DFT results

EAM (force field) run on (010)-oriented monoclinic TaWMo3 surface (space group Cm), 8.9 Å film finished: specific surface energy = 2.24 J m⁻²
SevenNet-0+D3(BJ) (machine-learned potential) run on ZrO2 (space group P42/nmc), (101) surface, 11.8 Å film finished: specific surface energy = 1.29 J m⁻²; vs lab value: ZrO2 (tetragonal, P42/nmc): mean surface energy = 0.9 J/m² (powder, nanostructure, surface enthalpy, nanocrystalline, area from XRD crystallite size, oxide melt solution calorimetry)
MACE-MPA-0 (machine-learned potential) run on CdZn2Se3 (space group Imm2), (010) surface, 18.7 Å film finished: specific surface energy = 0.31 J m⁻²
GGA-PBEsol run on (110)-oriented orthorhombic FeCoPtNi surface (space group Pmm2), 6.3 Å film finished: specific surface energy = 2.11 J m⁻²